First-principles data

Calculations on the reaction [C4H9S]* + Ru(dmpd)2 → dmpd* + [C4H9S]Ru(dmpd) (Ru(dmpd)2 = bis(2,4-dimethylpentadienyl)ruthenium) at a full inhibitor layer of butanethiol (bound by BuSH → C4H9S* + ½ H2; 5.7 per nm²), less one molecule per cell, on clean Ru(0001) surface (1.57 nm² cell, gas at 10 Pa) with transition-state theory on r2SCAN+rVV10 (remark: not checked against measurements; from a constrained structure, not a true saddle; the final products' energy is unknown; with estimated vibrations) yield a lg(r_net / s⁻¹) per site, competing pathways excluded, T = 150 °C of -67.0, a lg(r_net / s⁻¹) per site, competing pathways excluded, T = 250 °C of -54.7 and a lg(r_net / s⁻¹) per site, competing pathways excluded, T = 350 °C of -46.4. With transition-state theory on HSE06-D3(BJ)//r2SCAN+rVV10, we obtain for the reaction Ru(EtCp)* + H2 → RuH(EtCp)* + H* (with that H on an atom that held the fragment) on β-Si3N4(0001) with 6.0 OH and 6.0 NH per nm², carrying the product of O-H* + Ru(EtCp)2 → O-Ru(EtCp)* + EtCpH (1.50 nm² cell, gas at 10 Pa) (remark: not checked against measurements; includes a rearrangement of the surface; the product can fall back, so it assumes a further step that takes 1 s; the slab has a lower form) a lg(r_net / s⁻¹) per site, competing pathways excluded, T = 150 °C of -10.9, a lg(r_net / s⁻¹) per site, competing pathways excluded, T = 250 °C of -10.9, a lg(r_net / s⁻¹) per site, competing pathways excluded, T = 350 °C of -10.9 and a lg(r_net / s⁻¹) per site, competing pathways excluded, T = 450 °C of -11.0. With transition-state theory on optB88-vdW//r2SCAN+rVV10, we obtain for the reaction C2F3O2* + H* → CF3COOH at a full inhibitor layer of CF3COOH (bound by CF3COOH + OH* → C2O2F3* + H2O; 3.4 per nm²) on amorphous SiO2 with 4.1×10¹⁴ OH/cm² (1.45 nm² cell) (remark: r2SCAN+rVV10 missed its lab check on layers' densities and losses; a lower path may exist; one patch of a glass that a learned potential made; the adsorbed product is no minimum; the loss may only thin the layer; the products lie above the transition state; the slab has a lower form) a lg(r_net / s⁻¹) per site, competing pathways excluded, T = 150 °C of 3.5, a lg(r_net / s⁻¹) per site, competing pathways excluded, T = 250 °C of 6.3, a lg(r_net / s⁻¹) per site, competing pathways excluded, T = 350 °C of 8.0 and a lg(r_net / s⁻¹) per site, competing pathways excluded, T = 450 °C of 8.9. Calculations on the reaction [C5H7O2]* + Mo(cht)(CO)3 → [C5H7O2]Mo(cht)(CO)2* + CO (Mo(cht)(CO)3 = tricarbonyl(cycloheptatriene)molybdenum) at a full inhibitor layer of acetylacetone (enol) (bound by Hacac → C5H7O2* + ½ H2; 2.7 per nm²) on clean W(110) surface (1.48 nm² cell, gas at 10 Pa) with transition-state theory on optB88-vdW//r2SCAN+rVV10 (remark: not checked against measurements; a spectator ligand has slipped on or left its metal; from a constrained structure, not a true saddle; the product can fall back, so it assumes a further step that takes 1 s; with estimated vibrations) yield a lg(r_net / s⁻¹) per site, competing pathways excluded, T = 150 °C of -24.6, a lg(r_net / s⁻¹) per site, competing pathways excluded, T = 250 °C of -20.8 and a lg(r_net / s⁻¹) per site, competing pathways excluded, T = 350 °C of -18.2.